Simulation summary

Rh7Pd intermetallic in Fm-3m, Zn_Pd, 1 in 4
functional: r2SCAN
density of states within about 0.4 eV of the Fermi level: 1.406 states/eV per atom

TiCu4 in I4/m, Mg substituting for Ti, 1 in 6
functional: r2SCAN
density of states within about 0.4 eV of the Fermi level: 0.330 states/eV per atom

niobium aluminum boride Nb7AlB6 in C2, middle pair
functional: PBEsol
density of states within about 0.4 eV of the Fermi level: 0.261 states/eV per atom
interaction energy of the pair (negative for attraction): -0.620 eV

La2MnIr3 in R-3m
functional: r2SCAN
density of states within about 0.4 eV of the Fermi level: 0.643 states/eV per atom
spin polarisation near the Fermi level: -6.66 %
largest spin moment on one atom: 3.708 μB

scandium aluminum oxide Sc9Al3O2 in P-3m1, Sn_Al (site 1 of 2), 1 in 6
functional: HSE06
density of states within about 0.4 eV of the Fermi level: 0.735 states/eV per atom

HfFe4Al8 intermetallic in I4/mmm, Pb_Al (12-fold site), 1 in 32
functional: BEEF-vdW
density of states within about 0.4 eV of the Fermi level: 0.517 states/eV per atom
spin polarisation near the Fermi level: -22.01 %
net spin moment of the cell: 18.96 μB
largest spin moment on one atom: 1.368 μB

Rh2Ga5 intermetallic in P-1, Vac_Ga⁰ (12-fold site), 28-atom cell
functional: mBEEF
density of states within about 0.4 eV of the Fermi level: 0.245 states/eV per atom

magnesium platinum gallium silicide Mg4Pt2GaSi in P-6m2, Ga_Mg⁰ (next to 3 Ga, 4 Mg and 4 Pt), 32-atom cell
functional: r2SCAN
density of states within about 0.4 eV of the Fermi level: 0.190 states/eV per atom

hafnium tantalum carbide HfTa3C2 in P-3m1, Zr_Hf, 1 in 6
functional: HSE06
density of states within about 0.4 eV of the Fermi level: 0.341 states/eV per atom

ZrTi2PdO in I4/mcm, N substituting for O, 1 in 6
functional: r2SCAN
density of states within about 0.4 eV of the Fermi level: 0.762 states/eV per atom

Mg2Y3Au3Zn intermetallic in Cm
functional: PBEsol
remark: doubtful: it relaxed to a cell whose proportions differ from the given one's by over 8%
density of states within about 0.4 eV of the Fermi level: 0.715 states/eV per atom

Hf2GaAl3 intermetallic in R-3m, Zr_Hf, 1 in 8
functional: HSE12
density of states within about 0.4 eV of the Fermi level: 0.217 states/eV per atom

L21 AlCo2Ta, Mn_Al, 1 in 8
functional: r2SCAN+rVV10
density of states within about 0.4 eV of the Fermi level: 0.238 states/eV per atom
spin polarisation near the Fermi level: 97.22 %
net spin moment of the cell: 20 μB
largest spin moment on one atom: 3.629 μB

Ni2Co3Ru5 in Amm2
functional: r2SCAN
density of states within about 0.4 eV of the Fermi level: 1.115 states/eV per atom
spin polarisation near the Fermi level: -20.14 %
largest spin moment on one atom: 1.865 μB

hafnium tungsten oxide Hf3WO8 in P2, Vac_O⁰ (site 1 of 4), 24-atom cell
functional: r2SCAN
density of states within about 0.4 eV of the Fermi level: 0.316 states/eV per atom

lanthanum iridium rhodium antimonide LaIrRhSb2 in P4/nmm
functional: SG4
density of states within about 0.4 eV of the Fermi level: 0.642 states/eV per atom

Ru4Pt3 intermetallic in I4/mmm
functional: BEEF-vdW
density of states within about 0.4 eV of the Fermi level: 0.945 states/eV per atom

Ga2In4N5As in P1, Pb_Ga (4-fold site), 1 in 4
functional: PBEsol
density of states within about 0.4 eV of the Fermi level: 0.075 states/eV per atom

Ag3GaBi3S8 in R-3m
functional: LDA
density of states within about 0.4 eV of the Fermi level: 0.286 states/eV per atom

WTa3S6Te2 in P1, Vac_S⁰ (site 5 of 6), 24-atom cell
functional: HISS
density of states within about 0.4 eV of the Fermi level: 0.363 states/eV per atom

scandium hafnium platinum silicide ScHfPt4Si2 in Amm2
functional: r2SCAN
density of states within about 0.4 eV of the Fermi level: 0.301 states/eV per atom

Ti2Ru2NiAl in P3m1, neutral Ru vacancy (next to 3 Al, 3 Ni, 3 Ru and 5 Ti), 36-atom cell
functional: r2SCAN+rVV10+SOC
density of states within about 0.4 eV of the Fermi level: 0.657 states/eV per atom

strontium magnesium yttrium sulfide Sr3MgY3S8 in R-3m, Se_S (6-fold site), 1 in 16
functional: HSE06
density of states within about 0.4 eV of the Fermi level: 0.182 states/eV per atom

cobalt palladium nickel silicide CoPdNiSi6 in P3m1
functional: PBEsol
remark: doubtful
density of states within about 0.4 eV of the Fermi level: 0.213 states/eV per atom